Q: What does HSE06 hybrid DFT give for InAl3As2Sb2 [R3m] (remark: without LO-TO splitting)?
A: The maximum zone-center phonon frequency (no LO-TO splitting) is 368 cm⁻¹.

Task: estimate the MACE-MPA-0+D3(BJ) (machine-learned potential) result for ordered BaHf₀.₅Zr₀.₅O₃ [Fm3̄m] (under biaxial strain of -1% in the (001) plane) (remark: without LO-TO splitting).
Answer: maximum zone-center phonon frequency (no LO-TO splitting) 799 cm⁻¹

Q: What does HSE06 hybrid DFT give for WC-type ZrS [P-6m2] (+1% biaxial strain in the (10-10) plane) (remark: without LO-TO splitting)?
A: The maximum zone-center phonon frequency (no LO-TO splitting) is 329 cm⁻¹.

Q: What does r2SCAN meta-GGA give for GaHg₂AgTe₄ [I4̄2m] (under biaxial strain of +1.2% in the (001) plane) (remark: without LO-TO splitting)?
A: The maximum zone-center phonon frequency (no LO-TO splitting) is 192 cm⁻¹.

Task: estimate the DFT (PBEsol) result for PtRh [P4/nmm] (remark: without LO-TO splitting).
Answer: maximum zone-center phonon frequency (no LO-TO splitting) 240 cm⁻¹

Task: estimate the r2SCAN meta-GGA result for TaAu2Cu [P4/mmm] (remark: without LO-TO splitting).
Answer: maximum zone-center phonon frequency (no LO-TO splitting) 187 cm⁻¹

Q: What does PET-OMAD-S+D3(BJ) (machine-learned potential) give for Ga₂CaS₂Te₂ [C2] (remark: without LO-TO splitting)?
A: The maximum zone-center phonon frequency (no LO-TO splitting) is 358 cm⁻¹.

Task: estimate the MACE-MPA-0 (machine-learned potential) result for CuTi₅ [P4/mmm] (remark: without LO-TO splitting).
Answer: maximum zone-center phonon frequency (no LO-TO splitting) 232 cm⁻¹